Computed values

amorphous SiO$_{2}$ surface with an OH density of 4.1 nm⁻², reaction C5H13O2Si* + H* → C3H8 + C2H6O2Si* at a full inhibitor layer of trimethoxy(propyl)silane (bound by Si(nPr)(OMe)3 + H* → SiC5H13O2* + CH4O; 2.8 per nm²), 1.45 nm² cell; transition-state theory on ωB97M-V//r2SCAN+rVV10 (remark: r2SCAN+rVV10 missed its lab check on layers' densities and losses; a higher saddle may lie on the way; one patch of a glass that a learned potential made; the slab has a lower form); Arrhenius activation energy E$_{a}$,f of the forward step, T = 250 °C 2.68 eV; log10 of the forward rate constant in s⁻¹ at 250 °C -13.3; log10(k$_{rev}$/s⁻¹) at 250 °C -22.0
amorphous Al$_{2}$O$_{3}$ surface with an OH density of 7.2 nm⁻², reaction C2H5S* + H* → EtSH at a full inhibitor layer of ethanethiol (bound by EtSH + OH* → C2H5S* + H2O; 4.5 per nm²), 1.11 nm² cell; transition-state theory on optB88-vdW//r2SCAN+rVV10 (remark: r2SCAN+rVV10 missed its lab check on layers' densities and losses; an unconfirmed saddle; one patch of a glass that a learned potential made; the slab has a lower form; with estimated vibrations); Arrhenius activation energy E$_{a}$,f of the forward step, T = 250 °C 0.88 eV; log10 of the forward rate constant in s⁻¹ at 250 °C 5.0; log10(k$_{rev}$/s⁻¹) at 250 °C 12.3